Calculated properties

At the HSE06 on r2SCAN geometries level, an O atom (bonded to 3 Ga; 3.07 Å from the defect) at an O vacancy (charge +2; the missing O was bonded to 3 Ga; nearest metals Ga at 1.9 Å, Ga at 1.9 Å, Ga at 2.0 Å, Ga at 3.5 Å and Ga at 3.6 Å) in amorphous indium gallium oxide with an atomic In:Ga ratio of 1:5 (remark: such values missed their lab check; a learned potential made the glass) shows a C_Q (e²qQ/h) of ¹⁷O of 6.31 MHz. At the LAK on r2SCAN geometries level, an O atom (neighbours In at 2.10 Å (which has 6 O), In at 2.16 Å (5 O), In at 2.17 Å (6 O); 3.9 Å from the defect) at an O vacancy holding one H (charge -1; as H on metal; the missing O was bonded to 1 In and 3 Zn; nearest metals Zn at 1.9 Å, Zn at 2.1 Å, In at 2.3 Å, Zn at 2.4 Å and Zn at 2.8 Å) in amorphous indium zinc oxide with an atomic In:Zn ratio of 1:2 (remark: such values missed their lab check; a learned potential made the glass; it may ionize in a larger cell; metals trap two of the electrons, and in HSE06 such forms are almost never as stable as charge +1; the sign means little, as η is near 1) shows a C_Q (e²qQ/h) of ¹⁷O of -3.29 MHz and a quadrupolar asymmetry parameter ηQ of 0.91. At the HSE06 on r2SCAN geometries level, an O atom (bonded to 3 Ga; 3.59 Å from the defect) at an O vacancy holding one H (charge -1; as H on metal; the missing O was bonded to 3 Ga; nearest metals Ga at 1.5 Å, Ga at 1.5 Å, Ga at 1.8 Å, Ga at 3.3 Å and Ga at 3.5 Å) in amorphous Ga-Zn oxide (Ga:Zn = 5:1) (remark: such values missed their lab check; a learned potential made the glass; metals trap two of the electrons) shows a C_Q (e²qQ/h) of ¹⁷O of 4.78 MHz. According to DFT-r2SCAN, an O atom (bonded to 1 In, 2 Ga and 1 Zn; 3.82 Å from the defect) at an O vacancy holding one H (charge -1; as H on metal; the missing O was bonded to 1 In and 2 Ga; nearest metals Ga at 1.9 Å, Ga at 2.0 Å, In at 2.3 Å, In at 3.0 Å and Zn at 3.5 Å) in amorphous multicomponent oxide with In, Ga and Zn cations in a mole ratio of 2:1:1 (remark: such values missed their lab check; a learned potential made the glass; it may ionize in a larger cell; metals trap two of the electrons, and in HSE06 such forms are almost never as stable as charge +1) has a C_Q (e²qQ/h) of ¹⁷O of -2.60 MHz and a quadrupolar asymmetry parameter ηQ of 0.59. According to HSE06 on r2SCAN geometries, an O atom (bonded to 2 Ga and 2 Zn; 3.87 Å from the defect) at interstitial H (charge +1; as a hydroxyl; nearest metals Ga at 2.3 Å, Ga at 2.6 Å, Ga at 2.7 Å, Ga at 3.1 Å and Ga at 3.3 Å) in amorphous Ga-Zn oxide (Ga:Zn = 2:1) (remark: such values missed their lab check; a learned potential made the glass; includes a lasting rearrangement of the glass) has a C_Q (e²qQ/h) of ¹⁷O of 3.56 MHz. According to DFT-r2SCAN, an O atom (bonded to 4 Zn; 3.85 Å from the defect) at an O vacancy holding two H (charge +2; as one H on metal and a hydroxyl; the missing O was bonded to 2 In and 2 Zn; nearest metals Zn at 1.8 Å, In at 2.4 Å, In at 2.4 Å, Zn at 2.8 Å and Zn at 3.6 Å) in amorphous In-Zn oxide (In:Zn = 1:5) (remark: such values missed their lab check; a learned potential made the glass) has a C_Q (e²qQ/h) of ¹⁷O of 5.32 MHz and a quadrupolar asymmetry parameter ηQ of 0.15. At the DFT-r2SCAN level, an O atom (bonded to 4 Zn; 3.18 Å from the defect) at interstitial H (charge -1; as a hydroxyl; nearest metals Ga at 2.4 Å, Zn at 2.4 Å, Zn at 2.5 Å, Zn at 2.6 Å and Zn at 2.7 Å) in amorphous gallium zinc oxide with an atomic Ga:Zn ratio of 1:2 (remark: such values missed their lab check; a learned potential made the glass; metals trap two of the electrons, and in HSE06 such forms are almost never as stable as charge +1) shows a C_Q (e²qQ/h) of ¹⁷O of 2.80 MHz and a quadrupolar asymmetry parameter ηQ of 0.57. According to LAK on r2SCAN geometries, an O atom (bonded to 1 In and 2 Ga; to 2 In and 2 Ga without the defect; 2.20 Å from the defect) at interstitial H (charge -1; as a hydroxyl; nearest metals Zn at 2.4 Å, Zn at 2.6 Å, Ga at 2.7 Å, In at 2.7 Å and In at 3.0 Å) in amorphous multicomponent oxide with In, Ga and Zn cations in a mole ratio of 3:2:1 (remark: such values missed their lab check; a learned potential made the glass; metals trap two of the electrons, and in HSE06 such forms are almost never as stable as charge +1; includes a lasting rearrangement of the glass) has a C_Q (e²qQ/h) of ¹⁷O of 4.13 MHz. According to HSE06 on r2SCAN geometries, an O atom (bonded to 3 In and 1 Ga; 2.98 Å from the defect) at interstitial H (charge -1; as H on metal; nearest metals Ga at 1.7 Å, In at 1.8 Å, Ga at 2.7 Å, In at 3.1 Å and Ga at 3.3 Å) in amorphous In-Ga oxide (In:Ga = 1:1) (remark: such values missed their lab check; a learned potential made the glass; usually not the lowest form at this charge; includes a lasting rearrangement of the glass) has a C_Q (e²qQ/h) of ¹⁷O of 2.02 MHz. According to HSE06 on r2SCAN geometries, an O atom (bonded to 1 Ga and 3 Zn at 1.87 to 2.28 Å) in amorphous Ga-Zn oxide (Ga:Zn = 1:5) (defect-free, quenched sample 6) (remark: such values missed their lab check; a learned potential made the glass) has a C_Q (e²qQ/h) of ¹⁷O of 3.39 MHz. At the HSE06 on r2SCAN geometries level, an O atom (bonded to 2 In and 1 Ga; 3.85 Å from the defect) at interstitial H (charge +1; as a hydroxyl; nearest metals Ga at 2.4 Å, Zn at 2.5 Å, Ga at 3.1 Å, Ga at 3.2 Å and Ga at 3.3 Å) in amorphous multicomponent oxide with In, Ga and Zn cations in a mole ratio of 1:4:1 (remark: such values missed their lab check; a learned potential made the glass; includes a lasting rearrangement of the glass) shows a C_Q (e²qQ/h) of ¹⁷O of 5.42 MHz. At the DFT-r2SCAN level, an O atom (bonded to 2 Ga and 1 Zn; 2.25 Å from the defect) at interstitial H (charge +1; as a hydroxyl; nearest metals Ga at 2.4 Å, Zn at 2.6 Å, In at 3.0 Å, Ga at 3.1 Å and Zn at 3.3 Å) in amorphous In-Ga-Zn oxide (In:Ga:Zn = 1:3:2) (remark: such values missed their lab check; a learned potential made the glass) shows a C_Q (e²qQ/h) of ¹⁷O of 5.66 MHz and a quadrupolar asymmetry parameter ηQ of 0.39. According to DFT-r2SCAN, an O atom (bonded to 4 In; 2.85 Å from the defect) at an O vacancy (charge 0; the missing O was bonded to 4 In; nearest metals In at 1.5 Å, In at 2.2 Å, In at 2.2 Å, In at 2.5 Å and In at 3.7 Å) in amorphous indium gallium oxide with an atomic In:Ga ratio of 3:1 (remark: such values missed their lab check; a learned potential made the glass) has a C_Q (e²qQ/h) of ¹⁷O of -1.93 MHz and a quadrupolar asymmetry parameter ηQ of 0.89. According to LAK on r2SCAN geometries, an O atom (bonded to 1 In and 3 Ga; 3.34 Å from the defect) at an O vacancy (charge +2; the missing O was bonded to 3 In; nearest metals In at 1.8 Å, In at 2.1 Å, In at 2.5 Å, In at 3.3 Å and Ga at 3.3 Å) in amorphous indium gallium oxide with an atomic In:Ga ratio of 2:1 (remark: such values missed their lab check; a learned potential made the glass; includes a lasting rearrangement of the glass) has a C_Q (e²qQ/h) of ¹⁷O of 2.40 MHz. At the DFT-r2SCAN level, an O atom (bonded to 4 In at 2.17 to 2.40 Å) in amorphous multicomponent oxide with In, Ga and Zn cations in a mole ratio of 10:1:1 (pristine structure from quench run 7) (remark: such values missed their lab check; a learned potential made the glass) shows a C_Q (e²qQ/h) of ¹⁷O of 1.59 MHz and a quadrupolar asymmetry parameter ηQ of 0.58. According to HSE06 on r2SCAN geometries, an O atom (bonded to 1 In and 3 Zn; 3.19 Å from the defect) at an O vacancy holding one H (charge +1; as H on metal; the missing O was bonded to 3 In and 1 Zn; nearest metals Zn at 1.8 Å, In at 2.2 Å, In at 2.3 Å, In at 2.8 Å and In at 2.9 Å) in amorphous indium zinc oxide with an atomic In:Zn ratio of 1:1 (remark: such values missed their lab check; a learned potential made the glass) has a C_Q (e²qQ/h) of ¹⁷O of -1.19 MHz. At the HSE06 on r2SCAN geometries level, an O atom (bonded to 1 In and 3 Zn at 1.95 to 2.16 Å) in amorphous multicomponent oxide with In, Ga and Zn cations in a mole ratio of 2:1:3 (pristine structure from quench run 5) (remark: such values missed their lab check; a learned potential made the glass) shows a C_Q (e²qQ/h) of ¹⁷O of 2.50 MHz. At the DFT-r2SCAN level, an O atom (bonded to 2 In and 2 Zn; 3.99 Å from the defect) at an O vacancy with one H 2.6 Å away (charge -1; as H on metal; the missing O was bonded to 1 In, 1 Ga and 1 Zn; the metals nearest to the vacant site are In at 1.5 Å, Ga at 1.6 Å, Ga at 2.6 Å, Ga at 3.5 Å and Ga at 3.6 Å) in InGaZnO4 (amorphous) (remark: such values missed their lab check; a learned potential made the glass; the structure isn't a minimum in HSE06; metals trap two of the electrons, and in HSE06 such forms are almost never as stable as charge +1) shows a C_Q (e²qQ/h) of ¹⁷O of 2.17 MHz and a quadrupolar asymmetry parameter ηQ of 0.09. At the DFT-r2SCAN level, an O atom (bonded to 4 In; 3.91 Å from the defect) at interstitial H (charge -1; as a hydroxyl; nearest metals In at 2.5 Å, In at 2.5 Å, Zn at 2.5 Å, In at 2.8 Å and In at 3.0 Å) in amorphous multicomponent oxide with In, Ga and Zn cations in a mole ratio of 4:1:1 (remark: such values missed their lab check; a learned potential made the glass; metals trap two of the electrons, and in HSE06 such forms are almost never as stable as charge +1; includes a lasting rearrangement of the glass) shows a C_Q (e²qQ/h) of ¹⁷O of 2.07 MHz and a quadrupolar asymmetry parameter ηQ of 0.44. At the DFT-r2SCAN level, an O atom (bonded to 1 In, 1 Ga and 1 Zn; 2.99 Å from the defect) at an O vacancy holding two H (charge +2; as one H on metal and a hydroxyl; the missing O was bonded to 1 In, 1 Ga and 2 Zn; nearest metals Zn at 2.0 Å, Zn at 2.0 Å, In at 2.2 Å, Ga at 2.4 Å and Zn at 3.4 Å) in amorphous multicomponent oxide with In, Ga and Zn cations in a mole ratio of 1:1:2 (remark: such values missed their lab check; a learned potential made the glass) shows a C_Q (e²qQ/h) of ¹⁷O of 5.87 MHz and a quadrupolar asymmetry parameter ηQ of 0.50. According to HSE06 on r2SCAN geometries, an O atom (bonded to 2 In and 1 Ga; 3.45 Å from the defect) at interstitial H (charge -1; as a hydroxyl; nearest metals Zn at 2.6 Å, In at 2.7 Å, Ga at 2.8 Å, Zn at 2.8 Å and In at 2.8 Å) in amorphous multicomponent oxide with In, Ga and Zn cations in a mole ratio of 5:1:6 (remark: such values missed their lab check; a learned potential made the glass; it may ionize in a larger cell; metals trap two of the electrons, and in HSE06 such forms are almost never as stable as charge +1) has a C_Q (e²qQ/h) of ¹⁷O of 6.82 MHz. According to HSE06 on r2SCAN geometries, an O atom (bonded to 1 In and 2 Ga; 2.25 Å from the defect) at interstitial H (charge +1; as a hydroxyl; nearest metals Ga at 2.4 Å, Ga at 2.5 Å, In at 3.0 Å, Ga at 3.2 Å and Ga at 3.3 Å) in amorphous indium gallium oxide with an atomic In:Ga ratio of 1:2 (remark: such values missed their lab check; a learned potential made the glass; includes a lasting rearrangement of the glass) has a C_Q (e²qQ/h) of ¹⁷O of 6.34 MHz. At the DFT-r2SCAN level, an O atom (of a hydroxyl; neighbours Zn at 1.94 Å (which has 4 O), Zn at 2.14 Å (5 O), In at 2.45 Å (4 O); H at 0.977 Å; 0.98 Å from the defect) at interstitial H (charge -1; as a hydroxyl; nearest metals Zn at 2.4 Å, Zn at 2.9 Å, In at 2.9 Å, Zn at 2.9 Å and In at 3.0 Å) in amorphous indium zinc oxide with an atomic In:Zn ratio of 1:3 (remark: such values missed their lab check; a learned potential made the glass; it may ionize in a larger cell; metals trap two of the electrons, and in HSE06 such forms are almost never as stable as charge +1; includes a lasting rearrangement of the glass) shows a C_Q (e²qQ/h) of ¹⁷O of -5.81 MHz and a quadrupolar asymmetry parameter ηQ of 0.31. According to DFT-r2SCAN, an O atom (bonded to 3 In and 1 Zn; 3.13 Å from the defect) at an O vacancy (charge 0; the missing O was bonded to 3 In; nearest metals In at 1.8 Å, In at 2.0 Å, In at 2.5 Å, Zn at 3.4 Å and Ga at 3.5 Å) in amorphous multicomponent oxide with In, Ga and Zn cations in a mole ratio of 2:3:1 (remark: such values missed their lab check; a learned potential made the glass) has a C_Q (e²qQ/h) of ¹⁷O of 1.29 MHz and a quadrupolar asymmetry parameter ηQ of 0.70.